Computed values

| crystal | symmetry | system | theory | result | observed |
|---|---|---|---|---|---|
| NbO4Y | P21/c, no. 14 | -1.2% [001] uniaxial strain | DFT (PBE) | a 5.856 Å; length of lattice vector b 5.039 Å; c-axis lattice parameter 5.756 Å; density ρ 5.120 g/cc; nearest-neighbor distance averaged over all atoms 2.019 Å; distance from niobium to the closest atom in its first coordination shell 1.949 Å | unstrained NbO4Y (β-fergusonite, C2/c): density = 5.57 g/cm³ (calculated from cell) |
| MgZnGe2O4 | Pm | Pm order with 42% unlike pairs | HSE06@PBE | calculated bandgap 3.43 eV | - |